Computed values

With r2SCAN+rVV10, we obtain for Bi2InHf (#166) an atomic volume of 28 Å3/atom.

Calculations on FrK2CoO2 (I4/mmm) with r²SCAN yield an atomic volume of 23 Å3/atom.

With r2SCAN+rVV10, we obtain for ThAu2Rb2Se4 (#12) an atomic volume of 28 Å3/atom.

With r²SCAN, we obtain for Sn4Ir4Y3 (#71) an atomic volume of 22 Å3/atom.